Calculated properties

Q: What does PBEsol give for HfNb2Mo3 (Amm2)?
A: The resistivity at 300 K is 12.7 μΩ cm.

Q: What does r2SCAN give for Ga₂V₃HfC₂ (P3m1) (on the lattice of HfV3Al2C2)?
A: The resistivity at 300 K is 37.1 μΩ cm.

Q: What does r2SCAN give for Pt3Pd5 (R-3m) (on the lattice of Pt3Ag5)?
A: The resistivity at 300 K is 20.1 μΩ cm.

Q: What does PBEsol give for MoTa₂CN₂ (Ama2)?
A: The resistivity at 300 K is 26.9 μΩ cm.